formula & symmetry & system & method & remark & result \\
\hline
ScSnTe & P4/nmm & - & GGA-PBEsol & - & near-Fermi-level density of states (DOS, window half-width ≈ 0.4 eV) 0.494 states/eV per atom \\
Ca$_{4}$Cu & P$\bar{1}$ & neutral Ca monovacancy (V$_{\mathrm{Ca}}$) (10-fold site), simulation box of 30 atoms & vdW-DF3-opt2 & - & near-Fermi-level density of states (DOS, window half-width ≈ 0.4 eV) 1.014 states/eV per atom \\
HfZrTaSe$_{6}$ & - & two-dimensional crystal & r2SCAN-L & - & near-Fermi-level density of states (DOS, window half-width ≈ 0.4 eV) 0.401 states/eV per atom \\
Hf$_{4}$NiSi & P4/mcc & - & HISS & - & near-Fermi-level density of states (DOS, window half-width ≈ 0.4 eV) 0.660 states/eV per atom \\
Mg$_{2}$MnNi$_{3}$ & P6$_{3}$/mmc & - & HISS & - & near-Fermi-level density of states (DOS, window half-width ≈ 0.4 eV) 0.317 states/eV per atom; spin polarization P close to the Fermi level -24.15 %; maximum spin magnetic moment on a single atom 4.019 μ_B \\
kotulskite (PdTe) & P63/mmc & Cl substituting for Te, 1 in 24 & r2SCAN+SOC & doubtful & near-Fermi-level density of states (DOS, window half-width ≈ 0.4 eV) 0.443 states/eV per atom \\
Ba$_{6}$PtNi & P$\bar{3}$1c & - & HSE06 hybrid DFT & - & near-Fermi-level density of states (DOS, window half-width ≈ 0.4 eV) 0.697 states/eV per atom \\
scandium monotelluride & P6$_{3}$/mmc & Cu incorporated on the Sc sublattice (Cu$_{\mathrm{Sc}}$), substituted fraction x = 1/16 & GGA-PBEsol & - & near-Fermi-level density of states (DOS, window half-width ≈ 0.4 eV) 0.576 states/eV per atom \\